First-principles data

The Ge_Se defect in ordered Mg0.25Zn0.75Se [P-43m] (ordered phase of the alloy) was studied in r2SCAN (remark: a lower state may be missing; the spin is unsure), where its number of unpaired electrons (q = +4) equals 0.0.
Within r²SCAN-D4/SMD//B3LYP-D4, hydrolysis of the Ge–Si bond in the SiGe cluster model GeH2(SiH3)-SiH3 by H2O in aqueous solution (adduct-free direct route in pure H₂O, 6 explicit waters in addition to the reactants) (remark: this method missed its lab check) is found to have a ΔG_RC relative to isolated reactants (T = 25 °C) of 20.7 kJ mol⁻¹, a G(intermediate) − G(separated reactants) at 25 °C (bond broken, new group on the center) of 175.0 kJ mol⁻¹ and a G(product complex) − G(separated reactants) at 25 °C of 32.7 kJ mol⁻¹.